According to TPSS, C3 Ti1 V1 W1 in P3m1 (under biaxial strain of +0.5% in the (10-10) plane) has a computed band gap Eg of 0.00 eV.